DFT results

| Formula | Case | Theory | Remark | Result |
|---|---|---|---|---|
| bare (-111) surface of monoclinic HfO2 | Si atom (bonded to 4 Cl, and to O of the surface) of intact adsorbed SiCl4, adsorption density 0.76 nm⁻² | r2SCAN+rVV10 | at best metastable, as a reacted form is lower | shortest bond length Si-Cl 2.11 Å; longest bond length Si-Cl 2.21 Å; bond length Si-O (to the surface) 1.68 Å; height above the adsorbate-free surface's top heavy atom 1.7 Å |
| single Cu adatom on β-Si3N4(0001) with 6.0 Si-H and 6.0 NH per nm² | unreacted with the surface | HSE06+D3(BJ)//r2SCAN+rVV10 | the same calculation in r2SCAN+rVV10 missed its lab check | binding energy against the free atom (positive if bound) 0.60 eV |
| the gas-phase dissociation HfH(NMe2)3 → Hf(NMe2)3 + H | - | PBE0-D3(BJ)//ωB97X-D3(BJ) | not checked against measurements | bond dissociation energy at 0 K 3.41 eV |
| Cl-terminated Si(111) (one Cl per top Si atom) with 6.9 Cl per nm² additionally adsorbed | removal of one surface atom as SiCl2(g), A = 1.15 nm² per surface cell | HSE06//r2SCAN+rVV10 | not checked against measurements; a rebuilt layer, which a real surface needn't reach; an upper bound | removal energy (at the easiest site found, with any ligands taken from the surface) 1.36 eV |
| polar orthorhombic (Pca21) ZrO2 with La on 6.25% of the cation sites and Nb on 6.25% of the cation sites | (001) film at +2% biaxial strain, one quasi-random Zr28La2Nb2O64 cell, single domain, axis 1 the long one and 3 along the polarization as counted from fluorite | LDA | not checked against measurements | piezoelectric constant d33,f of a clamped film (along its normal) -8.20 pm/V |
| initially clean Ru(0001) with 5.3 H atoms added per nm² | recoil ejection of H from the surface, outermost surface H, 3-fold coordinated to Ru, kicked straight out along the normal, lateral cell area 0.76 nm², 0 K | PBEsol on r2SCAN geometries | the same calculation in r2SCAN missed its lab check on differences between elements' cohesive energies | frozen-atom removal energy (to take neutral H far away with every atom frozen) 3.09 eV |
| F-43m phase of InP with C-for-P substitution at 6.25% of the P positions (doping level 1.2×10²¹ cm⁻³) | non-SOC calculation, ordered array of charge-neutral dopants, undoped r2SCAN+rVV10 cell parameters | LAK on r2SCAN geometries | the same calculation in HSE06 missed its lab check | rise of the absorption edge 0.216 eV; optical effective mass of the holes 0.594 m_e; unscreened plasma energy 1.69 eV |
| WO* on W(110) | - | rev-vdW-DF2 | - | net Bader charge on the adsorbate -0.55 e; work function change on adsorption (one adsorbate per 1.14 nm²) -0.28 eV; highest harmonic wavenumber of the adsorbate 669 cm-1 |
| a-In-Ga-O (In:Ga = 2:1) containing an H_i defect | N = 180 atoms, sample 2 | HSE06 + transition-state theory with r2SCAN prefactors | a learned potential made the glass; the activation energy is too high, to judge by measurements | log10 of the defect's diffusivity in cm²/s (charge +1, at 100 °C) -16.8; log10 of the defect's diffusivity in cm²/s (charge +1, at 200 °C) -13.6; log10 of the defect's diffusivity in cm²/s (charge +1, at 300 °C) -11.5; log10 of the defect's diffusivity in cm²/s (charge +1, at 400 °C) -10.1 |
| amorphous gallium zinc oxide with an atomic Ga:Zn ratio of 1:2 | O atom (bonded to 1 Ga and 2 Zn; 3.21 Å from the defect) at an O vacancy (charge +2; the missing O was bonded to 1 Ga and 2 Zn; nearest metals Zn at 2.5 Å, Zn at 2.5 Å, Ga at 2.9 Å, Ga at 3.1 Å and Ga at 3.4 Å) | r2SCAN | such values missed their lab check; a learned potential made the glass; includes a lasting rearrangement of the glass | quadrupole coupling C_Q of ¹⁷O -4.79 MHz; field-gradient asymmetry η 0.68 |
| w-Al0.67Sc0.33N:B with B at 16.7% of cation sites | (0001) film, +1% biaxial strain, one Al24Sc16B8N48 SQS, single-domain | LDA | not checked against measurements | piezoelectric constant e33 3.11 C/m²; piezoelectric constant e31 -0.53 C/m²; piezoelectric constant e15 -0.23 C/m²; piezoelectric constant e31,f of a clamped film -2.80 C/m² |
| Ga(OH)2(H2O)-PH2 + Br2 reaction in water (Ga–P bond oxidation, cluster model of GaP) | stepwise oxidation mechanism, 3 additional explicit waters, etchant concentration 1 mol/L | LC-ωPBE-D3(BJ)/SMD//B3LYP-D4 | this method missed its lab check; rough, as its top isn't a saddle; the metal has fewer neighbors than in many solids, so may react far more easily than its film; the metal may hold too few waters; ωB97M-V's barriers on metals are below measured ones | Gibbs energy barrier at 25 °C (largest rise from the reactants or any minimum reached first) 14.2 kJ/mol; log10 of the Eyring rate per bond in s⁻¹ (25 °C, 1 mol/L of etchant) 10.3 |